Within PBE, Al₂In₂BP₅ [Cm] (remark: doubtful: the cell and its end members may not have kept one structure) is found to have an enthalpy of mixing ΔH_mix from the Cm end members In₄BP₅ and Al₄BP₅ of 8.098 meV atom⁻¹.